Q: What does DFT (r2SCAN) give for a neutral vacant La site (Va_La) (next to 4 Ru and 10 Sn) in La3 Ru2 Sn7 (P2/m, monoclinic) (24-atom cell, from the pure elements) (remark: doubtful: it includes the strain energy of another functional's geometry)?
A: The formation energy is 3.97 eV.

Task: estimate the DFT (PBEsol) result for Pt3Ni2Au (P4/mmm).
Answer: lattice constant a 2.725 Å, lattice constant c 11.21 Å, density 17.94 g/cm³, mean distance to the nearest neighbour 2.609 Å and shortest distance between two atoms 2.582 Å

Task: estimate the hybrid DFT (HSE06) result for the (110) surface of Au2 Pd8 Te1 (C2/m, monoclinic) (7.8 Å film).
Answer: calculated band gap 0.00 eV

Q: What does r2SCAN+SOC give for MgTl2SnTe4 (I-42m)?
A: The calculated widest gap near the Fermi level is 0.778 eV and the calculated gap between filled and empty levels is 0.778 eV.

Task: estimate the DFT (PBEsol) result for Ca2ZnNAs (P21/m).
Answer: transverse speed of sound in a polycrystal 3.159 km/s and elastic Debye temperature 390.3 K

Task: estimate the DFT (PBEsol) result for the (001) surface of Ag1 Au6 In3 (P21/m, monoclinic) (10.1 Å film).
Answer: density of states within about 0.2 eV of the Fermi level 0.291 states/eV per atom

Task: estimate the GAM result for Ag7 Pd2 (P-31m, trigonal) (remark: doubtful).
Answer: density of states within about 0.2 eV of the Fermi level 0.330 states/eV per atom

Task: estimate the WC result for the (110) surface of TaPtAl (F-43m) (19.1 Å film).
Answer: work function 4.06 eV

Task: estimate the DFT (PBEsol) result for Au replacing Co (Au_Co) (site 3 of 3) in Co5 Fe9 Mn2 (P4/mmm, tetragonal) (1 in 10).
Answer: substitution energy 1.21 eV

Task: estimate the DFT (r2SCAN) result for the (11-20) surface of Br6 Cs1 Sb1 Sr1 (P312, trigonal) (15.2 Å film).
Answer: mean distance to the nearest neighbour 2.883 Å, distance between the film's outermost nuclei 13.80 Å and shortest distance between two atoms 2.514 Å

Q: What does hybrid DFT (HSE06) give for Mg1 Pd2 Zr1 (Fm-3m, cubic) (remark: doubtful: it includes the strain energy of another functional's geometry)?
A: The formation energy is -0.81 eV/atom.

Q: What does DFT (r2SCAN) give for the (100) surface of ordered AlP0.25As0.5Sb0.25 (I-42m, tetragonal) (14.4 Å film)?
A: The ionization energy is 5.13 eV.

Q: What does PBEsol+DMFT give for Pd replacing Cu (Pd_Cu) in delafossite copper(I) gallium oxide (R-3m, rhombohedral) (25% Pd)?
A: The largest lasting moment of a d shell in the paramagnet is 0.480 μB and the largest instantaneous moment of a d shell is 0.840 μB.

Task: estimate the hybrid DFT (HSE06) result for the (001) surface of C3 Cr2 Ta2 (C2/m, monoclinic) (9.7 Å film) (remark: doubtful: it includes the strain energy of another functional's geometry).
Answer: surface energy 1.47 J/m2

Task: estimate the BEEF-vdW result for cryolite-type sodium hexafluoronickelate(III).
Answer: largest spin moment on one atom 0.772 μB

Task: estimate the hybrid DFT (HSE06) result for Cu2 Fe1 Mn1 Te4 (P-42m, tetragonal) (remark: not the ground state; doubtful: it includes the strain energy of another functional's geometry).
Answer: energy of mixing from MnCu3Te4 and MnFe3Te4 in the P-43m structure -114.1 meV/atom

Task: estimate the DFT (r2SCAN) result for Al1 Mn1 V4 (P4/mmm, tetragonal).
Answer: formation energy -0.08 eV/atom

Q: What does DFT (r2SCAN) give for Re replacing vanadium (Re_V) in A15 V3Au (Pm-3n, cubic) (1 in 24) (remark: doubtful)?
A: The spin polarisation near the Fermi level is 22.77 %, the net spin moment of the cell is 10.52 μB and the largest spin moment on one atom is 1.255 μB.

Q: What does DFT (r2SCAN) give for rubidium nickel tribromide (P63/mmc, hexagonal) (remark: not the ground state)?
A: The largest spin moment on one atom is 1.545 μB.

Task: estimate the DFT (r2SCAN) result for the (010) surface of Ag1 W3 (Immm, orthorhombic) (8.8 Å film).
Answer: work function 4.96 eV

Task: estimate the DFT-LDA result for a neutral S interstitial in HfTaSSe3 (P3m1) (24-atom cell) (remark: doubtful: the average over energy may be far from the value at the Fermi level itself, and can even change the other way).
Answer: density of states within about 0.4 eV of the Fermi level 0.304 states/eV per atom

Task: estimate the SG4 result for the (10-11) surface of Ge2 Ni3 (R-3m, rhombohedral) (8.3 Å film) (remark: doubtful: it includes the strain energy of another functional's geometry).
Answer: surface energy 1.66 J/m2

Task: estimate the DFT (r2SCAN) result for the (100) surface of iridium monosilicide (P21/c, monoclinic) (4.2 Å film).
Answer: mean distance to the nearest neighbour 2.358 Å, distance between the film's outermost nuclei 2.289 Å and shortest distance between two atoms 2.358 Å

Task: estimate the DFT (r2SCAN) result for Cd replacing Sb (Cd_Sb) in P1 S6 Sb1 Sn1 (R3, rhombohedral) (1 in 4).
Answer: substitution energy -0.81 eV

Task: estimate the hybrid DFT (HSE06) result for Mn1 Pb2 Zr6 (P-62m, hexagonal).
Answer: volume 22.0 Å³/atom

Task: estimate the DFT (r2SCAN) result for ordered Cd0.5Zn0.5S0.125Se0.875 (Pm, monoclinic).
Answer: calculated widest gap near the Fermi level 1.331 eV and calculated gap between filled and empty levels 1.331 eV

Task: estimate the r2SCAN+SOC result for As1 Ga2 In1 N2 (Imm2, orthorhombic) (remark: doubtful: it includes the strain energy of another functional's geometry).
Answer: formation energy -0.18 eV/atom

Q: What does DFT (r2SCAN) give for Cd substituting for Ag in CaAgBi (Cmc21) (1 in 8)?
A: The substitution energy is 0.70 eV.

Q: What does hybrid DFT (HSE06) give for the (100) surface of CaFeCoC2 (I-4m2) (6.8 Å film)?
A: The electron affinity is 4.06 eV.

Q: What does DFT (r2SCAN) give for the (110) surface of Ti2TaNbC4 (P4mm) (8.8 Å film)?
A: The mean distance to the nearest neighbour is 2.107 Å, the distance between the film's outermost nuclei is 6.724 Å and the shortest distance between two atoms is 2.043 Å.

Q: What does r2SCAN+D3(BJ)-ATM give for Cu1 Ga1 O4 Pd1 (Imma, orthorhombic)?
A: The calculated gap between filled and empty levels is 0.200 eV.

Q: What does DFT (PBEsol) give for Cu4 Si2 Ti3 (P-62m, hexagonal)?
A: The elastic constant C33 is 237.3 GPa, the elastic constant C44 is 115.5 GPa, the Poisson's ratio (Hill average) is 0.272, the longitudinal speed of sound in a polycrystal is 6.667 km/s, the transverse speed of sound in a polycrystal is 3.729 km/s and the elastic Debye temperature is 521.6 K.